r²SCAN+rVV10 run on CoCp2 adsorbed on amorphous SiO2 with 4.1 Si-CH3 per nm², coverage 0.69 per nm², intact (remark: one small patch, and a learned potential made the glass) finished: adsorption-induced deformation energy of the surface = 0.01 eV, adsorbate preparation energy = 0.00 eV, interaction energy between the deformed adsorbate and the deformed surface = -0.52 eV, E_ads,nl (nonlocal dispersion part of the adsorption energy) = -0.34 eV